Computed values

With harmonic transition-state theory on rev-vdW-DF2, we obtain for HCOOH(ads) → HCOO(ads) + H(ads) on acetylacetonate-covered Rh(111) (1.3 ligands/nm²) (1.57 nm² cell, acac: acetylacetonate) (remark: this method missed its lab check on clean surfaces' barriers; any barrier to entering the layer is left out) a log10 of the reaction probability per collision from the gas (300 °C, if the layer doesn't block it) of 0.0. With harmonic transition-state theory on RPBE//rev-vdW-DF2, we obtain for the surface reaction CH₃CH₂I(ads) → C₂H₅(ads) + I(ads) on Cp-covered Mo(110) (2.3 Cp nm⁻²) (cell cross-section 1.75 nm^2) (remark: any barrier to entering the layer is left out) a log10 of the reaction probability per collision from the gas (300 °C, if the layer doesn't block it) of -5.2. Calculations on the reaction AlH2(EtCp)* → AlH(EtCp)* + H* on Al/Ru-terminated RuAl(110) with harmonic transition-state theory on optB88-vdW//rev-vdW-DF2 (remark: the same calculation in rev-vdW-DF2 missed its lab check on barriers) yield a log10 of the reaction probability per collision from the gas (300 °C) of 0.0. Calculations on dissociation of adsorbed Cu(hfac)(cod) into adsorbed Cu(cyclo[CCH₂CH₂CHCHCH₂CH₂CH])(hfac) and adsorbed H on Al-terminated θ-CuAl₂(001) carrying 3.8 preadsorbed CH₃ per nm² (1.83 nm² cell, cod: 1,5-cyclooctadiene, hfac: hexafluoroacetylacetonate) with harmonic transition-state theory on RPBE//rev-vdW-DF2 (remark: the surface itself rearranges; the search may have missed a lower arrangement of the layer; the barrier may be too low, as DFT didn't follow the whole path; may be too fast, as any rise to the separated fragments isn't counted) yield a log10 of the reaction probability per collision from the gas (300 °C, if the layer doesn't block it) of -18.0. Calculations on the reaction Co(acac)3* → Co(CH3C(O)CHC(CH2)O)(acac)2* + H* on Co/Si-terminated CoSi(100) precovered with 20.5 Co per nm² (1.56 nm² cell, acac: acetylacetonate) with harmonic transition-state theory on RPBE//rev-vdW-DF2 (remark: may include the slab's own magnetism; may be too fast, as any rise to the separated fragments isn't counted) yield a log10 of the reaction probability per collision from the gas (300 °C) of -21.0. With harmonic transition-state theory on r2SCAN+rVV10//rev-vdW-DF2, we obtain for CH₄* → CH₃* + H* on Al-terminated Al₃Ti(110) with 8.6 CH₃ nm⁻² preadsorbed (cell cross-section 1.4 nm^2) (remark: the same calculation in rev-vdW-DF2 missed its lab check on clean surfaces' barriers; the layer has a lower arrangement that the search missed; the surface itself rearranges; counts from the reactant's rearranged layer; the top may be too high, as its layer is in a higher form than the reactant's; the layer is metastable) a log10 of the reaction probability per collision from the gas (300 °C, if the layer doesn't block it) of -25.0. Calculations on SiH₂I₂(a) → SiHI₂(a) + H(a) on Si-terminated t-WSi₂(112) predosed to a coverage of 8.0 Cl atoms/nm² (cell cross-section 1.24 nm^2) with harmonic transition-state theory on RPBE//rev-vdW-DF2 (remark: the layer has a lower arrangement that the search missed; the surface itself rearranges; counts from the reactant's rearranged layer; the top may be too high, as its layer is in a higher form than the reactant's; may include a further rebuilding of the surface; no saddle was found on the path) yield a log10 of the reaction probability per collision from the gas (300 °C, if the layer doesn't block it) of -23.9. Calculations on Si₃H₈* → SiH₃SiH₂* + SiH₃* on Si-terminated NiSi₂(111) with 1.7 PF₃ nm⁻² preadsorbed (cell cross-section 1.15 nm^2) with harmonic transition-state theory on rev-vdW-DF2 (remark: this method missed its lab check on clean surfaces' barriers; any barrier to entering the layer is left out; only an estimate, as no saddle converged) yield a log10 of the reaction probability per collision from the gas (300 °C, if the layer doesn't block it) of -6.6. Calculations on the reaction IrCp(CO)2* → Ir(CO)2* + (Cp)* on Ir(111) precovered with 1.2 (Cp) per nm² (1.61 nm² cell) with harmonic transition-state theory on r2SCAN+rVV10//rev-vdW-DF2 (remark: the same calculation in rev-vdW-DF2 missed its lab check on clean surfaces' barriers; may be too fast, as any rise to the separated fragments isn't counted) yield a log10 of the reaction probability per collision from the gas (300 °C, if the layer doesn't block it) of 0.0. Calculations on the reaction SiH3N(CH3)2* → N(CH3)2* + SiH3* on Si-terminated tetragonal MoSi2(112) precovered with 19.4 Mo per nm² (1.24 nm² cell) with harmonic transition-state theory on r2SCAN+rVV10//rev-vdW-DF2 (remark: the same calculation in rev-vdW-DF2 missed its lab check on clean surfaces' barriers; the barrier may be too high, as the path starts above the reactants' lowest state; the surface itself rearranges; the layer rearranges into a higher form than its reference, and a lower one may exist; may be too fast, as any rise to the separated fragments isn't counted) yield a log10 of the reaction probability per collision from the gas (300 °C) of 0.0. Calculations on the reaction CO2* → CO* + O* on Si-terminated Mo3Si(110) precovered with 3.0 CO per nm² (1.35 nm² cell) with harmonic transition-state theory on RPBE//rev-vdW-DF2 (remark: any barrier to entering the layer is left out) yield a log10 of the reaction probability per collision from the gas (300 °C, if the layer doesn't block it) of -7.9. With harmonic transition-state theory on RPBE//rev-vdW-DF2, we obtain for the reaction HCHO* → CH2* + O* on Ru(0001) precovered with 1.9 (MeCp) per nm² (1.59 nm² cell) (remark: any barrier to entering the layer is left out) a log10 of the reaction probability per collision from the gas (300 °C, if the layer doesn't block it) of -6.4. Calculations on the reaction ScCp3* → Sc(cyclo[CCHCHCHCH])Cp2* + H* on Sc/Si-terminated ScSi(010) (axes c < a < b) with harmonic transition-state theory on r2SCAN+rVV10//rev-vdW-DF2 (remark: the same calculation in rev-vdW-DF2 missed its lab check on barriers) yield a log10 of the reaction probability per collision from the gas (300 °C) of 0.0. With harmonic transition-state theory on optB88-vdW//rev-vdW-DF2, we obtain for H₂O* → OH* + H* on Ru/Si-terminated CsCl-type RuSi(110) with 13.4 O/nm² preadsorbed (cell cross-section 0.97 nm^2) (remark: the same calculation in rev-vdW-DF2 missed its lab check on clean surfaces' barriers; the layer has a lower arrangement that the search missed; the surface itself rearranges; the layer rearranges into a higher form than its reference, and a lower one may exist; may include a further rebuilding of the surface; any barrier to entering the layer is left out) a log10 of the reaction probability per collision from the gas (300 °C, if the layer doesn't block it) of -3.4. With harmonic transition-state theory on r2SCAN+rVV10//rev-vdW-DF2, we obtain for the reaction Al(iPr-amd)(CH3)2* → Al(iPr-amd)(CH3)* + CH3* on Al/Ni-terminated NiAl(110) (iPr-amd: N,N'-diisopropylacetamidinate) (remark: the same calculation in rev-vdW-DF2 missed its lab check on barriers) a log10 of the reaction probability per collision from the gas (300 °C) of -0.7. Calculations on bond cleavage in TiBr₄* giving TiBr₃* + Br* on Si-terminated C54-TiSi₂(111) after preadsorption of 17.6 H atoms nm⁻² (cell cross-section 1.36 nm^2) with harmonic transition-state theory on optB88-vdW//rev-vdW-DF2 (remark: the same calculation in rev-vdW-DF2 missed its lab check on clean surfaces' barriers; the layer has a lower arrangement that the search missed; the surface itself rearranges; the search may have missed a lower arrangement of the layer; may include a further rebuilding of the surface; may be too fast, as any rise to the separated fragments isn't counted) yield a log10 of the reaction probability per collision from the gas (300 °C, if the layer doesn't block it) of -6.6.